First-principles data

| crystal | space group | theory | remark | result |
|---|---|---|---|---|
| cubic Fe1 Mo1 V2 | Fm-3m | HISS | doubtful | mean carrier speed at the Fermi energy 3.516 10⁵ m/s |
| tetragonal Co5 Mn1 Pt2 | I4/mmm | PBEsol | - | lowest optical-branch frequency at the BZ center (negative for an imaginary mode) 75.56 cm^-1 |